Calculated properties

| Formula | Functional | R_W–Br (reacting bond in reactant 1) [Å] | W-Br Mayer BO (reacting bond, reactant 1) | Atomic charge of W in the first reactant from Hirshfeld population analysis [e] | Second reactant's reacting H–S bond length [Å] | Mayer bond order of the reacting H-S bond in the second reactant |
|---|---|---|---|---|---|---|
| gas-phase reaction WBr5 + CH3SH → W(CH3S)Br4 + HBr | ωB97X-D3(BJ) | 2.39 | 1.20 | 0.39 | 1.34 | 0.98 |